* moly disilicide in #139, free-standing (001) slab, 0.78 nm thick,, 6 atomic planes, both sides ending in Si 1.29 Å above the adjacent Mo plane as cut, ordered O overlayer adsorbed on the upper side at 9.7 atoms nm⁻², current in the [110] direction at 300 K: PBEsol on rescaled r2SCAN geometries (remark: not checked against measurements; partly reconstructed from the ideal cut; for the clean film: very sensitive to the Fermi level) ballistic conductance relative to the clean film along the same crystal direction 0.720
* Ir in Fm-3m, free-standing 1.09 nm thick (110) film, 8 atomic layers, with 9.5 Cl atoms/nm² adsorbed in an ordered layer on the top face, 300 K, current along [1-10]: RPBE on rescaled r2SCAN geometries (remark: not checked against measurements; functionals differ widely on its moments; the adsorbed atoms are so close that they probably repel and overlap; for the clean film: a lower magnetic state may have been missed) ballistic conductance relative to the clean film along the same crystal direction 0.894